Computed values

NaAsF6 in Fm-3m, (001) surface, 4.0 Å film
functional: PBEsol+D3
E_surf: 0.17 J m⁻²

dizirconium silicide in I4/mcm, No. 140, (100) surface plane, d_slab = 13.1 Å
functional: PBE
remark: doubtful: it includes the strain energy of another functional's geometry
E_surf: 2.43 J m⁻²

delta-tungsten mononitride, (11-20) surface plane, d_slab = 5.7 Å
functional: PBEsol
E_surf: 2.03 J m⁻²

HfZr2CN2 in Imm2, No. 44, (010) surface plane, d_slab = 4.6 Å
functional: PBE
remark: doubtful: it includes the strain energy of another functional's geometry
E_surf: 1.64 J m⁻²

GaAlAsSb in P3m1, (11-20) surface, 4.2 Å film
functional: PBE
E_surf: 0.38 J m⁻²

Li2ClF in P4/mmm, (110) surface, 21.2 Å film
functional: SevenNet-0 (machine-learned potential)
E_surf: -0.29 J m⁻²

hexagonal Gd2O3 in P-3m1, (0001) surface, 11.7 Å film
functional: PBEsol
E_surf: 0.86 J m⁻²

InGaAlP3 in Imm2, No. 44, (010) surface plane, d_slab = 5.9 Å
functional: PBEsol
E_surf: 0.89 J m⁻²

ZB indium(III) phosphide, (110) surface plane, d_slab = 12.6 Å
functional: LDA
remark: doubtful: it includes the strain energy of another functional's geometry
E_surf: 0.77 J m⁻²
lab value: surface energy 0.86 J/m² (single crystal, (110) face, indentation bend fracture)

chalcopyrite cadmium germanium arsenide, (110) surface plane, d_slab = 6.3 Å
functional: revTPSS
remark: doubtful: it includes the strain energy of another functional's geometry
E_surf: 0.49 J m⁻²

CoFe in R-3m, No. 166, (11-20) surface plane, d_slab = 8.9 Å
functional: EAM (force field)
E_surf: 2.02 J m⁻²

Fe3PtPd2 in P4/mmm, (110) surface, 7.7 Å film
functional: EAM (force field)
E_surf: 2.02 J m⁻²

antifluorite lithium sulphide, (111) surface plane, d_slab = 6.6 Å
functional: PET-MAD-S 1.6+D3(BJ) (machine-learned potential)
E_surf: 0.59 J m⁻²

CoPd in R-3m, No. 166, (11-20) surface plane, d_slab = 5.4 Å
functional: EAM (force field)
E_surf: 1.91 J m⁻²

ilmenite potassium metaantimonate, (10-11) surface plane, d_slab = 4.5 Å
functional: r2SCAN+D3(BJ)
remark: doubtful: it includes the strain energy of another functional's geometry
E_surf: 0.76 J m⁻²

CoNiGeSi in Pmm2, (110) surface, 4.4 Å film
functional: PET-OMat-S (machine-learned potential)
remark: doubtful
E_surf: 0.94 J m⁻²